Calculated properties

When Te at the P position in ZrIrP (zirconium iridium phosphide) in Pnma (1 in 8) is calculated with OFR2, the mean density of states in a window of roughly ±0.4 eV centred on EF is 0.340 states/eV per atom.
When Nb substituting for Mo (site 1 of 2) in WTiMo2S8 in P3m1 (1 in 6) is calculated with rVV10, the mean density of states in a window of roughly ±0.4 eV centred on EF is 0.253 states/eV per atom.
When ZrTi₂N₃ (zirconium titanium nitride) in P-3m1 is calculated with rVV10, the mean density of states in a window of roughly ±0.4 eV centred on EF is 0.401 states/eV per atom.
We ran r2SCAN+SOC on Zn at the Ga position (4-fold site) in intermetallic Ca₂Ir₄Ga₃Al in P-4m2 (1 in 12) and found that its mean density of states in a window of roughly ±0.4 eV centred on EF is 0.394 states/eV per atom.
We ran M06-SX on P substituting for As in ScAsTe in P4/nmm (1 in 8) and found that its mean density of states in a window of roughly ±0.4 eV centred on EF is 0.220 states/eV per atom.
When antiperovskite La₃PbC is calculated with MS-B86bl, the mean density of states in a window of roughly ±0.4 eV centred on EF is 0.544 states/eV per atom.
When NiAs-type IrSn is calculated with AM05, the mean density of states in a window of roughly ±0.4 eV centred on EF is 0.430 states/eV per atom.
We ran rVV10 on Mo3 S6 Ta1 Te2 in Cm and found that its mean density of states in a window of roughly ±0.4 eV centred on EF is 0.317 states/eV per atom.